Simulation summary

reaction MoO2(C2H5)F* + H* → MoO2F* + C2H6* on the Mo(110) surface by harmonic transition-state theory on rev-vdW-DF2 (remark: this method missed its lab check on barriers; the saddle is only one stage's, and another may be higher; DFT didn't follow the whole path) → log10 of the forward rate constant in site⁻¹ s⁻¹ at 200 °C and unit coverages 5.4, log10 of the forward rate constant in site⁻¹ s⁻¹ at 300 °C and unit coverages 6.8, log10 of the forward rate constant in site⁻¹ s⁻¹ at 400 °C and unit coverages 7.8, log10 of the reverse reaction rate per site in s⁻¹ at unit coverages and 300 °C 7.6
CH3C(O)CHCHCHC* dissociation to CH3C(O)CHCCHC* + H* at the (0001) surface of ruthenium by harmonic transition-state theory on RPBE//rev-vdW-DF2 → log10 of the forward rate constant in s⁻¹ at 200 °C 11.3, log10 of the forward rate constant in s⁻¹ at 300 °C 11.7, log10 of the forward rate constant in s⁻¹ at 400 °C 12.0, log10 of the reverse reaction rate per site in s⁻¹ at unit coverages and 300 °C 7.9
ring opening of adsorbed cyclo[C(CHC)CHCHCHCH] to CHCHCHCHCCHC* on Rh(111) by harmonic transition-state theory on optB88-vdW//rev-vdW-DF2 (remark: the same calculation in rev-vdW-DF2 missed its lab check on barriers) → log10 of the forward rate constant in s⁻¹ at 200 °C 0.8, log10 of the forward rate constant in s⁻¹ at 300 °C 2.9, log10 of the forward rate constant in s⁻¹ at 400 °C 4.4, base-10 logarithm of the reverse reaction rate constant in s⁻¹ at 300 °C 5.7
Ir(CH2CHCH2)2* dissociation to Ir(CH2CHCH2)(CH2CCH2)* + H* at the (211) surface of iridium by harmonic transition-state theory on rev-vdW-DF2 (remark: this method missed its lab check on barriers) → log10 of the forward rate constant in s⁻¹ at 200 °C 7.7, log10 of the forward rate constant in s⁻¹ at 300 °C 8.7, log10 of the forward rate constant in s⁻¹ at 400 °C 9.3, log10 of the reverse reaction rate per site in s⁻¹ at unit coverages and 300 °C 4.2